First-principles data

Compound	Space group	Case	Theory	Remark	Result
Mg3Ca	Pm-3m	on the lattice of Mg3Y	HSE06	doubtful	mean Fermi velocity 8.272 10⁵ m/s
BiIn	P4/nmm, tetragonal	+2.25% shear strain between [100] and [001]	HSE06	-	mean Fermi velocity 7.200 10⁵ m/s; energy relative to the unstrained cell 1.410 meV/atom; shear stress 0.644 GPa
Mo2RhIr	Pmmm	-	PBEsol	-	mean Fermi velocity 6.084 10⁵ m/s; shear modulus (Hill average) 183.1 GPa; Young's modulus (Hill average) 460.7 GPa; Drude plasma energy (mean over directions) 7.185 eV; resistivity times mean free path, ρλ (mean over directions) 7.572 10⁻¹⁶ Ω m²; Poisson's ratio (Hill average) 0.258
AlAu2Ti	Fm-3m, cubic	-	r2SCAN	-	mean Fermi velocity 4.566 10⁵ m/s
CV2	P-3m1	-	AM05	doubtful	mean Fermi velocity 2.081 10⁵ m/s
PtIr	Pmma, orthorhombic	-	PBEsol	doubtful	mean Fermi velocity 3.119 10⁵ m/s
RuMo	Pmma, orthorhombic	-	PBEsol	doubtful	mean Fermi velocity 3.600 10⁵ m/s
Mg2AuIn	Fm-3m	-	PBEsol	doubtful	mean Fermi velocity 13.45 10⁵ m/s
CuAuBa2	Fm-3m, cubic	-	PBEsol	doubtful	mean Fermi velocity 4.657 10⁵ m/s
Pd2ZrLa	P4/mmm, tetragonal	-	LDA	doubtful	mean Fermi velocity 3.531 10⁵ m/s
RhSrP	P-6m2, hexagonal	-	AM05	doubtful	mean Fermi velocity 3.642 10⁵ m/s
CsCl-type FeSi	-	+1% biaxial strain in the (001) plane	LDA	doubtful	mean Fermi velocity 1.755 10⁵ m/s